Simulation summary

Formula & Symmetry & Method & Estimated depth of the Ce³⁺ 5d level below the conduction band edge [eV] \\
\hline
Ba3SrSb2O9 & P63/m & r2SCAN+U, at the ground state's structure & -0.38 \\